Computed values

Crystal & Symmetry & Case & Functional & Remark & Result \\
\hline
SiH2CH3 adsorbed on Si-terminated MnP-type RhSi(011) (axes b < a < c) precovered with 8.8 CH3 per nm² & - & 1.58 nm² cell & RPBE//rev-vdW-DF2 & the same calculation in rev-vdW-DF2 missed its lab check on clean surfaces; the layer rearranges into a lower form than its reference; the search may have missed a lower arrangement of the layer & formation energy referenced to gas-phase CH4, SiH4 and H2 1.33 eV; adsorption energy relative to that on the clean surface (positive = destabilized) 1.57 eV \\
amorphous In-Ga-Zn oxide (In:Ga:Zn = 5:1:3) & - & O atom (bonded to 2 In and 1 Zn; 3.22 Å from the defect) at an O vacancy (charge 0; the missing O was bonded to 2 In and 2 Zn; nearest metals Zn at 1.5 Å, In at 1.9 Å, In at 2.0 Å, Zn at 2.9 Å and Zn at 3.5 Å) & DFT-r2SCAN & not checked against measurements; a learned potential made the glass; the structure isn't a minimum in HSE06; with the core hole its sign may differ & initial-state chemical shift of the O 1s binding energy from its mean in the defect-free film -0.22 eV; O 1s binding energy shift in the initial-state approximation, relative to the same atom without the defect -0.10 eV \\
the reaction HCOOH* → HCOO* + H* on Ru(0001) precovered with 1.3 hfac per nm² & - & 1.59 nm² cell, hfac: hexafluoroacetylacetonate & harmonic transition-state theory on optB88-vdW//rev-vdW-DF2 & the same calculation in rev-vdW-DF2 missed its lab check on clean surfaces' barriers; any barrier to entering the layer is left out & base-10 logarithm of the reaction probability per incident gas molecule at 300 °C, if not blocked by the layer 0.0 \\
metal-ferroelectric-metal stack of (001)-oriented P4mm BaTiO3 and Pt(001) electrodes at zero bias & - & 17 cation layers, TiO2-terminated, fcc Pt electrodes clamped to the film's in-plane lattice, abrupt interfaces, single-domain state & PBEsol in Quantum ESPRESSO on r²SCAN+rVV10 geometries & not checked against measurements; carriers spilled into the film in r2SCAN+rVV10, so barriers and fields reflect a pinned band edge, not the interface & E_⊥ in the film (normal to the film plane, negative if opposing P) -1.6 MV/cm \\
tetragonal GeO2 & - & B_i, q = +3 & r²SCAN + T-matrix & not checked against measurements; the defect's scattering is probably a little low; a charged defect's resonance can depend on the cell's size & minimum resonant phonon-scattering frequency, sharp or broad, from the phase shifts δ(ω) 6.3 THz \\
diamond cubic Si & - & (N_i + C_Si) complex, spin-polarized, total moment 1 μB at charge state 0 and 0 μB at charge state -1 & HISS + one-dimensional multiphonon theory with HSE06 coupling & such values missed their lab check badly, and real capture can be far faster & direct NMP electron capture cross section, 300 K, charge state 0 1.7e-14 cm² \\
ZnInGaO4 & R3m & Fe on Ga's site, ordered model, charge +1, 4 unpaired electrons & HSE06 (partly with r²SCAN force constants) + T-matrix & not checked against measurements; the defect's scattering is probably a little low; a charged defect's resonance can depend on the cell's size; leaves out scattering by the defect's spin or reorientation; the change in the bonds probably reaches beyond the atoms calculated; the real, disordered material conducts heat much less well & minimum resonant phonon-scattering frequency, sharp or broad, from the phase shifts δ(ω) 5.1 THz \\
bixbyite In2O3 & - & (O_i + Zr_In) complex, charge 0, spin 1/2, on the In site with 6 O at a mean 2.19 Å, about C1 symmetry, nucleus: In with 6 O at 2.09 to 2.22 Å, 3.8 Å from the atom with the most spin & r²SCAN on HSE06 geometries & this charge is never the stable one; the isotropic part lacks core polarization & isotropic hyperfine coupling constant a_iso for ¹¹⁵In -48.4 MHz; ¹¹⁵In anisotropic HF coupling A_aniso (A∥ = A_iso + 2A_aniso) 2.86 MHz \\
Si2H6* → SiH3SiH2* + H* on δ-Ni2Si(100) (b < a < c), Ni-terminated, 5.7 Cl nm⁻² precoverage & - & slab cell with a surface area of 1.05 nm² & rev-vdW-DF2 & this method missed its lab check on clean surfaces' barriers; the layer rearranges into a higher form than its reference, and a lower one may exist; it may split as it lands; the barrier may be too high, as the path starts above the reactants' lowest state; the saddle has no imaginary mode on a rigid slab & barrier height from the adsorbed reactant to the transition state 0.44 eV \\
aqueous conversion of [FeCl2(OH)(H2O)2]⁻ (trigonal bipyramidal, quintet) to [FeCl2(OH)(H2O)]⁻ (tetrahedral, quintet) & - & stoichiometry completed with H₂O(l) & ωB97M-V/SMD//B3LYP-D4 with no outer waters & not checked against measurements & standard-state Gibbs free energy change (25 °C) -1.2 kJ/mol \\
the reaction Ir(C2H4)2(Cp)* → Ir(cyclo[CCHCHCHCH])(C2H4)2* + H* on Ir(111) precovered with 3.7 NH per nm² & - & 1.61 nm² cell & harmonic transition-state theory on RPBE//rev-vdW-DF2 & the layer has a lower arrangement that the search missed; the layer rearranges into a lower form than its reference; the search may have missed a lower arrangement of the layer; any barrier to entering the layer is left out; may be too fast, as any rise to the separated fragments isn't counted & base-10 logarithm of the reaction probability per incident gas molecule at 300 °C, if not blocked by the layer -12.8 \\
gas-phase [Cu(iPr-amd)] + Cl ⟶ [Cu(CH3CH(CH3)NC(CH2)NCH(CH3)CH3)] + HCl & - & iPr-amd: N,N'-diisopropylacetamidinate & PW6B95-D3(BJ)//ωB97X-D3(BJ) & the same calculation in ωB97M-V missed its lab check on transition metals' reaction enthalpies & enthalpy change of the reaction at 298 K -31.0 kJ/mol \\
Ru/o-ZrO2/Ru stack in short circuit ((111)-oriented Pca2_1 film, (0001)-oriented metal) & - & 6 cation planes thick, hcp Ru strained to fit the film, abrupt single-domain model, polarization counted from cubic fluorite, with 1/2 N added for each outermost cation at its top interface, polarized away from the top interface & TASK on r²SCAN+rVV10 geometries & not checked against measurements & change in conduction band offset at the top electrode relative to the stoichiometric interface 0.32 eV \\
amorphous Ga2O3 & - & Ga atom (bonded to 5 O; 3.73 Å from the defect) at interstitial H (charge +1; as a hydroxyl; nearest metals Ga at 2.4 Å, Ga at 2.5 Å, Ga at 2.7 Å, Ga at 3.0 Å and Ga at 3.5 Å) & HSE06 on r²SCAN geometries & such values missed their lab check; a learned potential made the glass; includes a lasting rearrangement of the glass & nuclear quadrupole coupling constant C_Q of ⁷¹Ga -26.6 MHz \\
polar orthorhombic (Pca21) HfO2 with Sc on 6.25% of the cation sites and compensating vacancies on 1.56% of the O sites & - & polar-phase (111) in-plane lattice, ε_∥ = 0%, this phase in its lowest-energy epitaxial orientation, single quasirandom Hf30Sc2O63 supercell & HSE06 on r²SCAN+rVV10 geometries & not checked against measurements & relative energy with respect to the ferroelectric Pca2_1 film -0.4 meV per formula unit \\
ceria (CeO2) & - & Ir_Ce & DD-RSH-CAM & this charge state isn't settled & Ir–O nearest-neighbour bond length for charge +2 1.81 angstrom; Ir off-site displacement, q = +2 0.29 angstrom; Ir–O nearest-neighbour bond length for charge 0 2.08 angstrom; Ir off-site displacement, q = 0 0.00 angstrom; Ir–O nearest-neighbour bond length for charge -1 1.88 angstrom; Ir off-site displacement, q = -1 1.18 angstrom \\